Simulation summary

Pb3SnTe4 (P4/mmm) was studied in r²SCAN+rVV10, where its calculated band gap equals 0.53 eV.

Zr2ReIn (Fm-3m) was studied in r²SCAN, where its density equals 10.14 g/cm³, its energy above competing phases equals 156 meV/atom, its cohesive energy equals 5.58 eV/atom and its states at Fermi level equals 0.40 per eV per atom.

a TaNi(01-18) slab (R-3m) was studied in r²SCAN, where its surface energy equals 2.84 J/m2.

Cu2ZnSiTe3S (Cm) was studied in the study of doping limits (r²SCAN+rVV10, against HSE06's band edges), where its n-type doping limit below the conduction-band bottom equals 0.81 eV and its p-type doping limit above the valence-band top equals -0.16 eV.